With rev-vdW-DF2, we obtain for one W-for-Si substitution 4.4 Å deep in C54-type TiSi2(111) with Si termination (axes a < b < c) (remark: the clean surface is partly reconstructed) a vertical position of W above the clean surface's outermost atoms of -4.42 angstrom, a deviation of the tungsten atom from the regular lattice position of 0.22 angstrom, a nearest-neighbor W–Si distance of 2.53 angstrom, a nearest-neighbor W–Ti distance of 2.58 angstrom, a QTAIM charge of W of -0.31 e and a largest shift in a host atom's position of 0.14 angstrom.

Calculations on W in place of one Al atom 4.2 Å below the Al/Ru-terminated RuAl(110) surface with rev-vdW-DF2 yield a vertical position of W above the clean surface's outermost atoms of -4.21 angstrom, a deviation of the tungsten atom from the regular lattice position of 0.01 angstrom, a nearest-neighbor W–Ru distance of 2.60 angstrom, a nearest-neighbor W–Al distance of 3.00 angstrom, a QTAIM charge of W of 0.79 e and a largest shift in a host atom's position of 0.07 angstrom.